First-principles data

Compound, System, Theory, Remark, Result
bare monoclinic HfO2(-111), "C atom (in C3H9Si; bonded to 3 H and Si; one of 3 alike) of the adsorbed product of the step SiMe3(NMe2) → SiMe3* + NMe2*, coverage 0.76 per nm²", r2SCAN+rVV10, the product may have lower forms, C-H bond length (min) 1.09 angstrom; maximum bond distance r_max(C–H) 1.10 angstrom; bonded C–Si distance 1.87 angstrom; vertical distance above the highest heavy atom of the adsorbate-free surface 2.6 angstrom
bare (111)-oriented iridium surface, "C atom (in CH3; bonded to 3 H, and to 2 Ir of the surface; one of 2 alike) of reacted SiMe3(NHSiMe3) (split into C4H13NSi2 (on Ir) and 2 × CH3 (on Ir)), areal coverage of 0.98 per square nanometer", r2SCAN+rVV10, other products may be lower, C-H bond length (min) 1.09 angstrom; maximum bond distance r_max(C–H) 1.26 angstrom; shortest adsorbate–surface C–Ir distance 2.14 angstrom; length of the longest bond from carbon to surface iridium 2.19 angstrom; vertical distance above the highest heavy atom of the adsorbate-free surface 1.9 angstrom
OH-terminated α-cristobalite SiO2(101) bearing 4.9 single Si–OH groups per square nanometer, "C atom (bonded to 3 H and C; one of 6 alike) of intact adsorbed Al(iBu)3, areal coverage of 0.61 per square nanometer", r2SCAN+rVV10, -, C-H bond length (min) 1.09 angstrom; maximum bond distance r_max(C–H) 1.10 angstrom; C–C bond length 1.53 angstrom; vertical distance above the highest heavy atom of the adsorbate-free surface 2.9 angstrom
clean Ge(100)-p(2×2) surface with asymmetric dimers, "C atom (in C6H18HfN3; bonded to 3 H and N; one of 6 alike) of the adsorbed product of the step Hf(NMe2)4 → Hf(NMe2)3* + NMe2*, areal coverage of 0.78 per square nanometer", r2SCAN+rVV10, the product may have lower forms, C-H bond length (min) 1.09 angstrom; maximum bond distance r_max(C–H) 1.11 angstrom; bonded C–N distance 1.45 angstrom; vertical distance above the highest heavy atom of the adsorbate-free surface 1.6 angstrom
"Si3N4(0001) (β phase, NH2: 6.0 nm⁻², NH: 6.0 nm⁻²)", "C atom (in C6H18HfN3; bonded to 3 H and N; one of 2 alike) of the adsorbed product of the step N-Hf(NEtMe)3* + NH3 → N-Hf(NH2)(NEtMe)2* + HNEtMe (earlier: Hf(NEtMe)4 binds at N-H and loses NEtMe as HNEtMe), areal coverage of 0.67 per square nanometer", r2SCAN+rVV10, the product may have lower forms, C-H bond length (min) 1.09 angstrom; maximum bond distance r_max(C–H) 1.10 angstrom; bonded C–N distance 1.45 angstrom; vertical distance above the highest heavy atom of the adsorbate-free surface 4.4 angstrom
Si-terminated bare CoSi2(111) surface (outermost trilayer Si-Co-Si), "C atom (bonded to 3 H and Al, and to Co of the surface) of intact adsorbed AlMe3, areal coverage of 0.91 per square nanometer", r2SCAN+rVV10, "at best metastable, as a reacted form is lower", C-H bond length (min) 1.09 angstrom; maximum bond distance r_max(C–H) 1.12 angstrom; bonded C–Al distance 2.21 angstrom; C(adsorbate)-Co(surface) bond distance 2.14 angstrom; vertical distance above the highest heavy atom of the adsorbate-free surface 1.9 angstrom
bare Mo(110), "C atom (bonded to 3 H and In, and to Mo of the surface) of intact adsorbed InMe3, coverage 0.89 per nm²", r2SCAN+rVV10, "partly dissociated, with a bond stretched by over 18%; at best metastable, as a reacted form is lower", C-H bond length (min) 1.09 angstrom; maximum bond distance r_max(C–H) 1.14 angstrom; bonded C–In distance 2.58 angstrom; C(adsorbate)-Mo(surface) bond distance 2.21 angstrom; vertical distance above the highest heavy atom of the adsorbate-free surface 2.4 angstrom
bare amorphous InGaZnO4, "C atom (bonded to 3 H and N; C-N 1.44 Å; one of 7 alike) of intact adsorbed Sn(NMe2)4, coverage 0.86 per nm²", r2SCAN+rVV10, "one small patch, and a learned potential made the glass", C-H bond length (min) 1.09 angstrom; maximum bond distance r_max(C–H) 1.10 angstrom; vertical distance above the highest heavy atom of the adsorbate-free surface 3.5 angstrom